Simulation summary

Q: What does r2SCAN+rVV10 give for C10H7ClN2 in P2_1/c?
A: The mean Bader atomic volume of carbon is 10.0 Å^3, the mean Bader atomic volume of hydrogen is 5.8 Å^3, the mean Bader atomic volume of nitrogen is 19.0 Å^3 and the mean Bader atomic volume of chlorine is 30.6 Å^3.

Q: What does r2SCAN+rVV10 give for Rb3DySc2Te6 in C2/m?
A: The mean Bader atomic volume of rubidium is 29.3 Å^3, the mean Bader atomic volume of dysprosium is 17.9 Å^3, the mean Bader atomic volume of scandium is 12.2 Å^3 and the mean Bader atomic volume of tellurium is 47.5 Å^3.

Q: What does DFT-r2SCAN give for ordered Ba0.5Ca0.5ZnIn in P-3m1?
A: The mean Bader atomic volume of barium is 31.3 Å^3, the mean Bader atomic volume of calcium is 14.2 Å^3, the mean Bader atomic volume of zinc is 25.3 Å^3 and the mean Bader atomic volume of indium is 33.8 Å^3.

Task: estimate the DFT-r2SCAN result for intermetallic La3TaPd12 in P4/mmm.
Answer: mean Bader atomic volume of lanthanum 18.0 Å^3, mean Bader atomic volume of tantalum 13.4 Å^3 and mean Bader atomic volume of palladium 17.9 Å^3

Q: What does DFT-r2SCAN give for intermetallic Y5NiZn4 in P4/mmm?
A: The mean Bader atomic volume of yttrium is 17.2 Å^3, the mean Bader atomic volume of nickel is 25.1 Å^3 and the mean Bader atomic volume of zinc is 27.0 Å^3.

Task: estimate the r2SCAN+rVV10 result for C14H12CoF2O6 in P21/c.
Answer: mean Bader atomic volume of cobalt 9.1 Å^3, mean Bader atomic volume of hydrogen 5.2 Å^3, mean Bader atomic volume of carbon 9.7 Å^3, mean Bader atomic volume of oxygen 15.0 Å^3 and mean Bader atomic volume of fluorine 16.5 Å^3

Task: estimate the DFT-r2SCAN result for dysprosium manganese copper phosphide (DyMnCu4P3) in Pnma.
Answer: mean Bader atomic volume of dysprosium 15.4 Å^3, mean Bader atomic volume of manganese 11.1 Å^3, mean Bader atomic volume of copper 11.7 Å^3 and mean Bader atomic volume of phosphorus 18.2 Å^3

Task: estimate the DFT-r2SCAN result for K5Tl(CO3)Se3 in P-1.
Answer: mean Bader atomic volume of potassium 21.0 Å^3, mean Bader atomic volume of thallium 25.4 Å^3, mean Bader atomic volume of carbon 3.7 Å^3, mean Bader atomic volume of oxygen 17.8 Å^3 and mean Bader atomic volume of selenium 41.9 Å^3

Q: What does DFT-r2SCAN give for pyrochlore Eu2Pt2O7?
A: The mean Bader atomic volume of europium is 14.5 Å^3, the mean Bader atomic volume of platinum is 13.1 Å^3 and the mean Bader atomic volume of oxygen is 11.7 Å^3.

Q: What does DFT-r2SCAN give for Pd2PtAu in R3m?
A: The mean Bader atomic volume of palladium is 14.8 Å^3, the mean Bader atomic volume of platinum is 16.4 Å^3 and the mean Bader atomic volume of gold is 16.6 Å^3.

Task: estimate the DFT-r2SCAN result for SrTi(BO3)2 in R-3.
Answer: mean Bader atomic volume of strontium 16.8 Å^3, mean Bader atomic volume of titanium 6.8 Å^3, mean Bader atomic volume of boron 1.6 Å^3 and mean Bader atomic volume of oxygen 14.3 Å^3

Task: estimate the DFT-r2SCAN result for V2Pd8Ge in Immm.
Answer: mean Bader atomic volume of vanadium 10.2 Å^3, mean Bader atomic volume of palladium 16.7 Å^3 and mean Bader atomic volume of germanium 12.0 Å^3

Q: What does DFT-r2SCAN give for lithium thallium uranium sulfide (LiTlUS3) in Cmcm?
A: The mean Bader atomic volume of lithium is 3.4 Å^3, the mean Bader atomic volume of thallium is 31.5 Å^3, the mean Bader atomic volume of uranium is 19.9 Å^3 and the mean Bader atomic volume of sulfur is 31.4 Å^3.

Q: What does DFT-r2SCAN give for yttrium nickel zinc carbide (Y2NiZnC) in P4/mmm?
A: The mean Bader atomic volume of yttrium is 16.1 Å^3, the mean Bader atomic volume of nickel is 17.4 Å^3, the mean Bader atomic volume of zinc is 27.3 Å^3 and the mean Bader atomic volume of carbon is 13.7 Å^3.

Q: What does DFT-r2SCAN give for intermetallic Y9Mg5Rh4 in P4/mmm?
A: The mean Bader atomic volume of yttrium is 19.4 Å^3, the mean Bader atomic volume of magnesium is 25.8 Å^3 and the mean Bader atomic volume of rhodium is 35.3 Å^3.

Task: estimate the DFT-r2SCAN result for Dy3Ga5O12 in Ia-3d.
Answer: mean Bader atomic volume of dysprosium 12.9 Å^3, mean Bader atomic volume of gallium 8.0 Å^3 and mean Bader atomic volume of oxygen 12.7 Å^3

Task: estimate the r2SCAN+U result for thallium neptunium chloride (TlNp2Cl7) in C2/m.
Answer: mean Bader atomic volume of thallium 37.1 Å^3, mean Bader atomic volume of neptunium 20.8 Å^3 and mean Bader atomic volume of chlorine 33.0 Å^3

Task: estimate the DFT-r2SCAN result for Li2BeSiS4 in I-4.
Answer: mean Bader atomic volume of lithium 3.7 Å^3, mean Bader atomic volume of beryllium 2.0 Å^3, mean Bader atomic volume of silicon 5.7 Å^3 and mean Bader atomic volume of sulfur 31.8 Å^3

Task: estimate the DFT-r2SCAN result for Cu2ZnHfS4 in I-42m.
Answer: mean Bader atomic volume of copper 13.8 Å^3, mean Bader atomic volume of zinc 13.0 Å^3, mean Bader atomic volume of hafnium 15.0 Å^3 and mean Bader atomic volume of sulfur 25.5 Å^3

Task: estimate the DFT-r2SCAN result for Ba2MgO3 in C2/c.
Answer: mean Bader atomic volume of barium 24.3 Å^3, mean Bader atomic volume of magnesium 5.0 Å^3 and mean Bader atomic volume of oxygen 17.5 Å^3

Q: What does r2SCAN+U give for sodium manganese chromium oxide (Na2MnCr2O6) in C2/m?
A: The mean Bader atomic volume of sodium is 8.0 Å^3, the mean Bader atomic volume of manganese is 6.7 Å^3, the mean Bader atomic volume of chromium is 7.7 Å^3 and the mean Bader atomic volume of oxygen is 13.5 Å^3.

Q: What does DFT-r2SCAN give for scandium nickel boride (ScNi2B) in P6_222?
A: The mean Bader atomic volume of scandium is 10.3 Å^3, the mean Bader atomic volume of nickel is 14.2 Å^3 and the mean Bader atomic volume of boron is 9.5 Å^3.

Task: estimate the DFT-r2SCAN result for intermetallic CrRh6Ga5 in Cmmm.
Answer: mean Bader atomic volume of chromium 9.9 Å^3, mean Bader atomic volume of rhodium 16.4 Å^3 and mean Bader atomic volume of gallium 10.9 Å^3

Q: What does r2SCAN+rVV10 give for cesium silver selenide (Cs2AgSe6) in P-1?
A: The mean Bader atomic volume of cesium is 37.7 Å^3, the mean Bader atomic volume of silver is 24.1 Å^3 and the mean Bader atomic volume of selenium is 32.7 Å^3.